Task: estimate the PBE result for Zr3HfO8 (space group Amm2) (-2% uniaxial strain along [100]).
Answer: distance from Zr to its farthest first-shell neighbor 2.091 Å and average transverse strain 0.741 %

Q: What does PBEsol give for ordered Zr₀.₅Ti₄.₅Ge₃ (space group Amm2) (ε_biax = +1.6% in the (010) plane)?
A: The distance from Zr to its farthest first-shell neighbor is 3.243 Å and the εzz (z normal to the (010) plane) is -1.016 %.

Q: What does PBE give for ZrTi5N4O6 (space group Cm) (-1% biaxial strain in the (001) plane)?
A: The distance from Zr to its farthest first-shell neighbor is 2.278 Å and the εzz (z normal to the (001) plane) is 0.671 %.

Task: estimate the r2SCAN result for C₂WZr (space group Pmm2) (-2% uniaxial strain parallel to [001]).
Answer: distance from Zr to its farthest first-shell neighbor 2.421 Å and average transverse strain 0.445 %